Simulation summary

When CsRb2Au3As2 in R-3m is calculated with PET-OMat-S (machine-learned potential), the volume is 33.2 Å³/atom.

When Ga2BAs2Sb in Imm2 is calculated with PET-MAD-S 1.6 (machine-learned potential), the volume is 21.0 Å³/atom.

We ran DFT (r2SCAN) on SnTiPbBaO$_{6}$ in Pmmm, #47 and found that its volume is 13.2 Å³/atom.

We ran DFT (r2SCAN) on BiSn$_{4}$As$_{2}$ in C2/m, #12 and found that its volume is 27.3 Å³/atom.

When ordered Cd$_{0.5}$Hg$_{0.5}$Te in Pnma, #62 is calculated with Stillinger-Weber (force field), the volume is 42.4 Å³/atom.

We ran PET-MAD-S 1.6 (machine-learned potential) on SrMg4Ag2 in P42/mnm and found that its volume is 23.7 Å³/atom.

We ran DFT (PBEsol) on Ac$_{4}$CdZnO$_{8}$ in Cmmm, #65 (remark: doubtful: it relaxed to a cell whose proportions differ from the given one's by over 8%) and found that its volume is 15.5 Å³/atom.

We ran SOGGA on WSi$_{3}$O$_{8}$ in Immm, #71 and found that its volume is 8.7 Å³/atom.

When Zn$_{3}$CdS$_{3}$Se in Cm, #8 is calculated with Stillinger-Weber (force field), the volume is 21.8 Å³/atom.

We ran DFT (PBEsol) on YSc2N3 in P4/nmm and found that its volume is 12.3 Å³/atom.

When MoWVTa in Cmmm, #65 is calculated with DFT (PBEsol), the volume is 15.3 Å³/atom.

When Cd$_{8}$Mg$_{2}$S$_{6}$Te$_{3}$Se in Pm, #6 is calculated with hybrid DFT (HSE06), the volume is 28.2 Å³/atom.